- NiCu₂Zn₃ (P3̄m1, #164), Pt dopant on a Cu site (site 3 of 3), 1 in every 12 substituted: PET-OMAD-S (machine-learned potential) substitution energy -0.86 eV
- La₃ZnO₆ (Cmc2₁, #36), Al dopant on a Zn site, 1 in every 4 substituted: HSE06 substitution energy -6.68 eV